When Eu$_{3}$GaO (No. 221) is calculated with PBE (remark: doubtful), the density of electronic states g(E) within roughly 0.2 eV on either side of the Fermi level is 2.007 states/eV per atom and the spin polarisation in the vicinity of the Fermi level is 55.72 %.

We ran vdW-DF-cx on VHfSi$_{2}$ (No. 11) (remark: doubtful: it includes the strain energy of another functional's geometry) and found that its ΔE$_{f}$ is -0.56 eV per atom.

When SrAg$_{2}$ZrSn$_{2}$ (No. 160) (-1.6% isotropic strain within the (0001) plane) is calculated with AM05, the calculated energy band gap is 0.00 eV.

When Sc5InN6 (P2/m) (-1% uniaxial strain along [010]) is calculated with PBEsol0, the calculated lowest direct bandgap is 2.190 eV.